Computed values

compound  case  functional  remark  ¹⁷O quadrupolar coupling constant C_Q [MHz]
indium gallium oxide (amorphous, 1 In per 5 Ga)  O atom (bonded to 1 In and 2 Ga; 2.68 Å from the defect) at an O vacancy (charge +2; the missing O was bonded to 1 In and 2 Ga; nearest metals Ga at 2.4 Å, Ga at 2.6 Å, In at 2.6 Å, In at 3.0 Å and Ga at 3.1 Å)  LAK on r²SCAN geometries  such values missed their lab check; a learned potential made the glass; includes a lasting rearrangement of the glass  5.13